First-principles data

Calculations on a dilute Pt dopant in GaTi₈N₄ [I4/m] with DFT-r2SCAN yield a Ga-site substitutional solution enthalpy of Pt of -2.00 eV, a ΔH_sol(Pt on Ga site) at saturation of 0.05 eV and a Pt_Ga defect relaxation volume ΔV_rel of -1.8 Å3.